Computed values

a-La₂Si₂O₇, reaction La-O + H2O → La-OH + H-O of one molecule with one La-O bond, at one 2.64 Å bond picked as typical, with the attacked La bonded to 8 O, and the leaving O to 1 Si and 3 La at angles of 94°, 98° and 113° to the bond
functional: rev-vdW-DF2 on r2SCAN+rVV10 geometries
remark: not checked against measurements; a learned potential made the glass; other bonds change too; the search is unsure in glasses with a metal
insertion energy of the intact molecule from the gas phase to a site beside the bond in the empty glass: -0.78 eV

Cu(111) (clean surface), ordered monolayer of the carboxylic acid C7H6O2 (R-COOH → RCOO* + ½ H2, R = phenyl), 4.55 molecules per nm², 2 per cell
functional: r2SCAN+rVV10 on rev-vdW-DF2 geometries
remark: this kind of calculation missed its lab check; such changes were mostly too negative
ΔWF upon coating: -1.43 eV

Al1 Au1 (P2₁/m), r2SCAN structure, axes b < a < c
functional: LAK + Boltzmann transport with a constant relaxation time
remark: the same calculation in r2SCAN missed its lab check on Hall coefficients for a constant mean free path; a component's sign depends on the scattering that is assumed; so anisotropic that a polycrystal's value can lie far from the mean
direction-averaged ordinary low-field Hall coefficient R_H at 295 K (negative for electrons): 0.080 ×10⁻¹⁰ m³/C

(100)-oriented ruthenium monosilicide surface (Pm3̄m), outer planes as cut: Ru/Si/Ru/Si at depths of 0.0/1.5/2.9/4.4 Å
functional: rev-vdW-DF2
remark: not checked against measurements
workfunction: 4.70 eV

gaseous La(OMe)2⁻, singlet, anion of: dimethoxolanthanum
functional: r2SCAN-D4//ωB97X-D3(BJ)
triplet energy relative to the singlet (without ZPE): 0.23 eV

SiO₂/GaN(11̄00) interface with a nearby oxygen vacancy, 4.3 Å into the amorphous SiO2 from interface 2, at a site bonded to 2 Si, Fermi level at the VBM of GaN, against O2 molecules
functional: DFT-r2SCAN
remark: one site in one model; not converged with the cell's size; not checked against measurements
ΔE_f, charge state +2: 1.86 eV

polar orthorhombic (Pca21) HfO2 with Mg on 6.25% of the cation sites and compensating vacancies on 3.12% of the O sites, (001) film at +2% biaxial strain, one quasi-random Hf30Mg2O62 cell, single domain, axis 1 the long one and 3 along the polarization as counted from fluorite
functional: DFT (LDA)
remark: not checked against measurements
substrate-clamped piezoelectric constant d33,f in the out-of-plane direction: -3.91 pm/V

a-TiO₂ with a surface OH coverage of 4.1 per nm², reaction O-H* + MoCl5 → O-MoCl4* + HCl at a full inhibitor layer of aniline (bound by aniline + OH* → C6H6N* + H2O; 2.7 per nm²), 1.46 nm² cell, gas at 10 Pa
functional: transition-state theory on rev-vdW-DF2//r2SCAN+rVV10
remark: not checked against measurements; from a constrained structure, not a true saddle; its electronic state is in doubt; one patch of a glass that a learned potential made; the products lie above the transition state; with estimated vibrations
log10 of the net rate per site in s⁻¹ at 250 °C, ignoring competing reactions: -0.8
log10 of the net rate per site in s⁻¹ at 400 °C, ignoring competing reactions: -1.0
log10 of the net rate per site in s⁻¹ at 550 °C, ignoring competing reactions: -1.1

OH-terminated SiO₂(101) (α-cristobalite, single silanols, 4.9 OH nm⁻²), etch step (*O)3Hf(OH) + HCl(g) → (*O)3HfCl + H2O(g) (HCl replacing OH; Hf in place of the reacting Si atom), 1.63 nm² cell
functional: r2SCAN+rVV10
remark: not checked against measurements
ΣE(isolated products) − ΣE(isolated reactants): -0.36 eV
E(adsorbed products) − E(separated reactants): -1.01 eV
desorption energy of the gas-phase product: 0.65 eV

indium antimonide, point defect P_Sb
functional: DFT-HSE06
remark: this method missed its lab check
only stable charge state: 0.00 e

a-InGaZnO₄ (cooling rate 270 K/ps), In atom (neighbours O at 2.02, 2.08, 2.10, 2.27 and 2.35 Å; nearest metal In at 3.28 Å; 6.81 Å from the defect) at an O vacancy holding one H (charge 0; as H on metal; the missing O was bonded to 2 In and 1 Zn; nearest metals In at 1.8 Å, In at 2.0 Å, In at 2.6 Å, Ga at 3.2 Å and Ga at 3.3 Å)
functional: HSE06 on r2SCAN geometries
remark: not checked against measurements; a learned potential made the glass; this method's Ga and In couplings were 30 to 70% too small in two measured radicals; the isotropic part lacks core polarization; this form is never the stable one in HSE06
¹¹⁵In isotropic hyperfine coupling constant: 45.4 MHz
weakest principal hyperfine coupling to the indium-115 nucleus: 44.0 MHz
second-strongest principal hyperfine coupling to the indium-115 nucleus: 44.1 MHz
principal value of A(¹¹⁵In) with the largest magnitude: 48.1 MHz

amorphous Ga₂O₃, O atom (bonded to 3 Ga at 1.84 to 2.02 Å), defect-free, quenched sample 3
functional: DFT-r2SCAN
remark: such values missed their lab check; a learned potential made the glass
oxygen-17 quadrupolar coupling C_Q: 4.85 MHz
quadrupolar asymmetry parameter η_Q: 0.75

Y3 Zn11 (Immm), r2SCAN structure, axes a < b < c
functional: DFT-r2SCAN
average Fermi velocity: 5.80 ×10⁵ m/s

zincblende GeSi, point defect Sb_Ge, ordered model, charge +1, no free-carrier scattering, 1e20 defects/cm³
functional: PBEsol (partly with r2SCAN force constants) + T-matrix and Boltzmann transport
remark: the same calculation in r2SCAN missed its lab check on dopants that give free carriers; the real, disordered material conducts heat much less well
average defect scattering rate of 0.5 THz phonons from the force-constant difference alone: 0.00041 ns⁻¹
average defect scattering rate of 1 THz phonons from the force-constant difference alone: 0.0077 ns⁻¹
average defect scattering rate of 1.5 THz phonons from the force-constant difference alone: 0.057 ns⁻¹
average defect scattering rate of 2 THz phonons from the force-constant difference alone: 0.45 ns⁻¹
average defect scattering rate of 3 THz phonons from the force-constant difference alone: 9.0 ns⁻¹
average defect scattering rate of 4 THz phonons from the force-constant difference alone: 3.9 ns⁻¹

pseudomorphic Mo overlayer on Nb(110)
functional: DFT-PBEsol
remark: the same calculation in r2SCAN+rVV10 missed its lab check on wetting
energy per atom to add ML 1, referenced to strain-free bulk metal (negative if wetting): 0.30 eV
formation energy per atom of monolayer 2 relative to the unstrained bulk metal: 0.05 eV
formation energy per atom of monolayer 3 relative to the unstrained bulk metal: 0.08 eV
surface energy change Δγ at 1 ML, with the film metal referenced to its bulk: 0.63 J m⁻²
average energy per atom to desorb the whole first monolayer as free atoms: 6.82 eV
energy cost per atom of placing the first monolayer in the second layer, with the substrate's top layer above it: -0.36 eV

aqueous-phase oxidation of SiHF₂-SiH₃ (a model cluster for silicon) by HO₂⁻ at the Si-Si bond, 3 further explicit waters, etchant at 1 mol/L, multistep oxidation
functional: PBE0-D3(BJ)/SMD//B3LYP-D4
remark: this method missed its lab check
ΔG(separated reactants → product complex) at 25 °C: -574.7 kJ mol⁻¹